Calculated properties

HfSe8Ti2V (Pmmm, No. 47) by r2SCAN (remark: doubtful: it includes the strain energy of another functional's geometry) -> formation energy per atom -1.08 eV/atom
Cs2Se5 (P212121, No. 19) by r2SCAN (remark: doubtful: it includes the strain energy of another functional's geometry) -> formation energy per atom -0.73 eV/atom
InGa2AuSb4 (Pmm2) by PET-OMat-S (machine-learned potential) -> formation energy per atom -0.05 eV/atom
Cu2HgS4Sn (I-42m, No. 121) by SevenNet-0 (machine-learned potential) -> formation energy per atom -0.30 eV/atom
Cl2CsCu (Cmcm, No. 63) by PET-OMAD-S (machine-learned potential) -> formation energy per atom -1.22 eV/atom
Li3STe3V (R3m, No. 160) by PBE -> formation energy per atom -0.76 eV/atom
GeO8W3 (Pmmm, No. 47) by PBEsol -> formation energy per atom -1.85 eV/atom
H2O6WZr (R-3, No. 148) by PBEsol -> formation energy per atom -2.01 eV/atom